First-principles data

Crystal & Case & Theory & Remark & Result \\
\hline
one Ni atom on free-standing single-layer h-BN with a tetravacancy (one N and its three neighbours) having 6 H-terminated rim atoms, one H each & transition state for permeation through the layer & r2SCAN+rVV10 & - & out-of-plane distance from the center plane of the sheet 1.50 Å; net Bader charge of Ni 0.08 e; site-projected moment of Ni (Hirshfeld scheme) 1.65 Bohr magnetons; total magnetic moment 2 Bohr magnetons; minimum Ni–H distance 1.76 Å; minimum Ni–N distance 1.92 Å \\
single-atom Ga on a suspended graphene monolayer with a 21.8° misorientation tilt grain boundary built from pentagons and heptagons & transition state for permeation through the layer & r2SCAN+rVV10 & - & out-of-plane distance from the center plane of the sheet 0.06 Å; net Bader charge of Ga 1.39 e; site-projected moment of Ga (Hirshfeld scheme) 0.00 Bohr magnetons; total magnetic moment 0 Bohr magnetons; minimum Ga–C distance 1.75 Å; energy penalty for distorting the sheet 8.00 eV \\
one Sn atom on free-standing monolayer 1H-MoSe2 with two Se vacancies, one in each face and as close as they can be & where it lands & r2SCAN+rVV10 & this method missed its lab check & out-of-plane distance from the center plane of the sheet 2.41 Å \\
one Co atom on free-standing graphene with a divacancy whose 4 rim atoms each carry one H & at its deepest site & r2SCAN+rVV10 & - & out-of-plane distance from the center plane of the sheet 0.33 Å; net Bader charge of Co 0.66 e; minimum Co–H distance 1.60 Å; minimum Co–C distance 1.97 Å \\
one Cr atom on free-standing graphene with a divacancy rebuilt as three pentagons and three heptagons & where it lands & r2SCAN+rVV10 & this method missed its lab check & out-of-plane distance from the center plane of the sheet 1.60 Å \\
single-atom Cu on a free-standing graphene monolayer with a 4-atom vacancy (central C + 3 first neighbours) & at its adsorption site & r2SCAN+rVV10 & this method missed its lab check & out-of-plane distance from the center plane of the sheet 0.00 Å \\
lone F atom on a single substrate-free layer of pristine 2D h-BN & at the penetration transition state & r2SCAN+rVV10 & bonds of the sheet break open & vertical distance from the central plane of the sheet 0.22 Å; net Bader charge of fluorine -0.85 e; magnetic moment in the PAW sphere of F 0.03 μB; closest F···B contact distance between guest and sheet 1.30 Å; maximum atomic displacement in the sheet 1.92 Å; ΔE$_{def}$ of the membrane 8.70 eV \\
pristine monolayer hexagonal BN (h-BN), free-standing, with a single titanium atom on it & at its adsorption site & r2SCAN+rVV10 & this method missed its lab check & out-of-plane distance from the center plane of the sheet 2.05 Å \\
single tin adatom on suspended monolayer WSe$_2$ (1H polytype) without defects & transition state for permeation through the layer & r2SCAN+rVV10 & - & out-of-plane distance from the center plane of the sheet 0.87 Å; net Bader charge of Sn 0.71 e; site-projected moment of Sn (Hirshfeld scheme) 0.00 Bohr magnetons; total magnetic moment 0 Bohr magnetons; minimum Sn–Se distance 2.43 Å; minimum Sn–W distance 2.54 Å \\
one Ru atom on a free-standing graphene membrane with a F-terminated nanopore made by removing one six-membered ring, with 6 rim atoms bearing one F each & at its adsorption site & r2SCAN+rVV10 & this method missed its lab check & out-of-plane distance from the center plane of the sheet 1.87 Å \\
single V atom on freestanding monolayer h-BN with a tetravacancy (one B and its three nearest neighbours missing) & at its adsorption site & r2SCAN+rVV10 & this method missed its lab check & out-of-plane distance from the center plane of the sheet 0.00 Å \\
lone Pd adatom on a suspended 1H-MoS$_2$ sheet, one layer thick, where the three S columns around one ring are vacant & transition state for permeation through the layer & r2SCAN+rVV10 & - & out-of-plane distance from the center plane of the sheet 0.00 Å; net Bader charge of Pd -0.72 e; site-projected moment of Pd (Hirshfeld scheme) 0.08 Bohr magnetons; total magnetic moment 2 Bohr magnetons; minimum Pd–Mo distance 2.42 Å; energy penalty for distorting the sheet 2.46 eV \\
one Co atom on free-standing monolayer h-BN with a single B vacancy, at 6% biaxial tension & at its adsorption site & r2SCAN+rVV10 & this method missed its lab check & out-of-plane distance from the center plane of the sheet 0.01 Å \\
one Ag atom on free-standing pristine monolayer 1H-TaS2 & where it lands & rev-vdW-DF2 & the same calculation in r2SCAN+rVV10 missed its lab check & out-of-plane distance from the center plane of the sheet 3.14 Å \\
Rh single atom on pristine GaS monolayer, free-standing & at the lowest-energy site & r2SCAN+rVV10 & - & out-of-plane distance from the center plane of the sheet 0.00 Å; net Bader charge of Rh -0.56 e; site-projected moment of Rh (Hirshfeld scheme) 0.38 Bohr magnetons; total magnetic moment 1 Bohr magnetons; minimum Rh–Ga distance 2.48 Å; minimum Rh–S distance 2.49 Å \\
one Na atom on free-standing monolayer h-BN with a single B vacancy, at 6% biaxial tension & transition state for permeation through the layer & r2SCAN+rVV10 & - & out-of-plane distance from the center plane of the sheet 0.00 Å; net Bader charge of Na 0.83 e; site-projected moment of Na (Hirshfeld scheme) 0.07 Bohr magnetons; total magnetic moment 2 Bohr magnetons; minimum Na–N distance 2.00 Å; energy penalty for distorting the sheet 0.30 eV \\
single Co adatom on a free-standing pristine 1T-PtSe$_2$ monolayer & transition state for permeation through the layer & r2SCAN+rVV10 & - & out-of-plane distance from the center plane of the sheet 0.00 Å; net Bader charge of Co 0.71 e; site-projected moment of Co (Hirshfeld scheme) 2.10 Bohr magnetons; total magnetic moment 3 Bohr magnetons; minimum Co–Se distance 2.27 Å; minimum Co–Pt distance 2.30 Å \\
one Ir atom on free-standing pristine monolayer GaS & at the transition state for passing through & r2SCAN+rVV10 & - & out-of-plane distance from the center plane of the sheet 1.40 Å; net Bader charge of Ir -0.31 e; site-projected moment of Ir (Hirshfeld scheme) 0.43 Bohr magnetons; total magnetic moment 1 Bohr magnetons; minimum Ir–Ga distance 2.30 Å; minimum Ir–S distance 2.31 Å \\
single titanium adatom on suspended monolayer WS$_2$ (1H polytype) without defects & transition state for permeation through the layer & r2SCAN+rVV10 & - & out-of-plane distance from the center plane of the sheet 0.01 Å; net Bader charge of Ti 1.41 e; site-projected moment of Ti (Hirshfeld scheme) 0.00 Bohr magnetons; total magnetic moment 0 Bohr magnetons; minimum Ti–S distance 2.28 Å; minimum Ti–W distance 2.46 Å \\
single Cr adatom on a free-standing pristine 1T-PtSe$_2$ monolayer & at its adsorption site & r2SCAN+rVV10 & this method missed its lab check & out-of-plane distance from the center plane of the sheet 2.70 Å \\
one In atom on free-standing monolayer 1T-ZrS2 with two S vacancies, one in each face and as close as they can be & at the transition state for passing through & r2SCAN+rVV10 & - & out-of-plane distance from the center plane of the sheet 1.33 Å; net Bader charge of In 0.00 e; site-projected moment of In (Hirshfeld scheme) 0.00 Bohr magnetons; total magnetic moment 1 Bohr magnetons; minimum In–Zr distance 2.99 Å; energy penalty for distorting the sheet 1.92 eV \\
single scandium adatom on suspended monolayer MoSe$_2$ (1H polytype) without defects & transition state for permeation through the layer & r2SCAN+rVV10 & - & out-of-plane distance from the center plane of the sheet 1.46 Å; net Bader charge of Sc 1.54 e; site-projected moment of Sc (Hirshfeld scheme) 0.00 Bohr magnetons; total magnetic moment 1 Bohr magnetons; minimum Sc–Se distance 2.39 Å; minimum Sc–Mo distance 2.58 Å \\
single Ga atom on free-standing ML 1T-PtS$_2$ with a top-bottom S vacancy pair at the shortest possible separation & at its adsorption site & r2SCAN+rVV10 & this method missed its lab check & out-of-plane distance from the center plane of the sheet 2.25 Å \\
one Fe atom on free-standing monolayer 1H-MoS2 with Re in place of one Mo & where it lands & r2SCAN+rVV10 & this method missed its lab check & out-of-plane distance from the center plane of the sheet 2.47 Å \\